{"compound": "Ga6PAs3Sb2", "space_group": "Pmm2", "system": "tin at the gallium position (site 5 of 6), with 16.7% tin", "method": "PBE", "unit-cell edge length a [Å]": 4.262, "unit-cell edge length b [Å]": 4.194, "length of lattice vector c [Å]": 17.97, "average bond length at the dopant site (4 nearest neighbors) [Å]": 2.753, "volumetric strain based on volume per atom [%]": 6.108}
{"compound": "(10-10)-oriented Ni2In3 surface", "space_group": "P-3m1", "system": "7.5-Å-thick slab", "method": "PBE", "density of electronic states g(E) within roughly 0.2 eV on either side of the Fermi level [states/eV per atom]": 0.492}
{"compound": "KO3Br", "space_group": "R3m", "method": "LDA", "electron effective mass [m₀]": 0.52}
{"compound": "(001)-oriented IrPd2NiGe2 surface", "space_group": "P-4m2", "system": "6.4-Å-thick slab", "method": "PBE", "E_surf [J/m2]": 1.16}